DFT results

TiCu3 in Pm-3m; EAM (force field) (remark: without LO-TO splitting); highest zone-center phonon frequency: 294 cm⁻¹
C1 Cr2 Pt1 W1 in No. 123, (001) biaxial strain, ε_∥ = +1%, ε_⊥ = 0; PBEsol+DMFT; computed band gap: 0.00 eV
Ge5SiC4 in Imm2, at 9 GPa; r2SCAN+rVV10; density of states within about 0.2 eV of the Fermi level: 0.159 states/eV per atom
Fe1 Ni4 Pd2 Pt1 in No. 47, keeping the FeCo2PtNi4 lattice; PBEsol; longitudinal speed of sound in a polycrystal: 6.311 km/s; transverse speed of sound in a polycrystal: 3.144 km/s; elastic Debye temperature: 470.1 K
Cd8 Nb1 Ti1 in No. 83; HSE06; net magnetic moment: 0.46 μB per atom
Al2Zr2Se3S3 in Pm; MACE-MPA-0 (machine-learned potential); lowest optical phonon at the zone centre (negative if imaginary): 73.41 cm⁻¹
YCoIn5 in P4/mmm; PBEsol+DMFT; largest lasting moment of a d shell in the paramagnet: 0.126 μB; largest instantaneous moment of a d shell: 1.384 μB; mass enhancement of the quasiparticles: 1.172
P2 Sc1 Sm1 in No. 166, keeping the LaScP2 lattice; PBEsol+SOC; density of states within about 0.2 eV of the Fermi level: 2.512 states/eV per atom; largest spin moment on one atom: 5.181 μB; largest orbital moment on one atom, in size: 2.205 μB
Al1 P1 in No. 194; PBEsol (remark: without LO-TO splitting); highest zone-center phonon frequency: 459 cm⁻¹
Mg2 S5 Zn3 in No. 119; PBEsol+D3(BJ); volume: 20.1 Å³ per atom
Al6 As5 Sb1 in No. 6; mBJ (remark: doubtful); mean electron effective mass: 0.35 electron masses
Ba1 Fe1 La1 O6 Sn1 in No. 7, alternating spin-up and spin-down (001) planes; HSE06; computed band gap: 3.38 eV
Al1 In1 N4 Y2 in No. 65; r²SCAN; mean electron effective mass: 0.13 electron masses
Al1 P1 Se1 in No. 11; HSE06+D3; bulk modulus: 19 GPa
As1 Np1 S1 in No. 129, (001) biaxial strain, ε_∥ = +1.5%, ε_⊥ = 0; HISS (remark: doubtful: the k-mesh, or the interpolation on it, may be too coarse); net magnetic moment: 1.24 μB per atom
Cd3 Mg2 S3 Te2 in No. 160; r²SCAN; hole mass (harmonic mean over directions): 0.366 m_e; shear modulus (Hill average): 16.17 GPa; Young's modulus (Hill average): 43.68 GPa; elastic constant C11: 75.61 GPa; elastic constant C12: 36.70 GPa
Co6 Ge6 Ti1 in No. 191, uniaxial strain ∥ [11-20]: -3%; r²SCAN; density of states within about 0.4 eV of the Fermi level: 0.665 states/eV per atom; energy relative to the unstrained cell: 10.78 meV/atom; uniaxial stress, positive in tension: -9.033 GPa
Pd3 S8 Ta2 in No. 164; r2SCAN+SOC (remark: doubtful); hole mass (harmonic mean over directions): 3.077 m_e
O4 Sr2 Tc1 in No. 139; LDA; volume: 13.1 Å³ per atom
Mn1 Na2 O8 P2 Sr1 in No. 164, keeping the Na2BaMnP2O8 lattice; r²SCAN; mean electron effective mass: 0.83 electron masses
Bi1 I4 Te2 in No. 2; r2SCAN+D3(BJ); formation energy: -0.50 eV per atom
Ag1 F4 Pt1 in No. 12; LDA+SOC; computed band gap: 0.00 eV
SrPdCu4 in P-6m2; N12; formation energy: -0.14 eV per atom
V4Cd5O12 in C2/c; r2SCAN+rVV10; largest spin moment on one atom: 1.577 μB
Ba5 Li1 Zn4 in No. 123; PET-MAD-S 1.6 (machine-learned potential); elastic constant C44: 14.64 GPa; Poisson's ratio (Hill average): 0.247; longitudinal speed of sound in a polycrystal: 2.799 km/s; transverse speed of sound in a polycrystal: 1.622 km/s; elastic Debye temperature: 163.6 K
Be1 Cd3 Se2 Te2 in No. 25; WC (remark: doubtful: it includes the strain energy of another functional's geometry); formation energy: -0.42 eV per atom
Mg2 Tl1 Y3 in No. 164; PBEsol; volume: 26.2 Å³ per atom
Al4 Cu2 Nb1 W1 in No. 5; HSE06 (remark: doubtful: it includes the strain energy of another functional's geometry); formation energy: -0.10 eV per atom
Bi1 Cs1 Na2 in No. 225, keeping the CsNa2Sb lattice; PBEsol; computed smallest direct gap: 0.244 eV
Mg5PbSSe5 in R3, on the lattice of Mg5HgSSe5; r²SCAN; computed smallest direct gap: 2.604 eV
Cu1 Hf1 Li1 Nb1 Sn4 in No. 25; r²SCAN; density of states within about 0.2 eV of the Fermi level: 0.228 states/eV per atom
LuMn2Sn2 in I4/mmm; PBEsol+SOC (remark: not the ground state); net magnetic moment: 1.35 μB per atom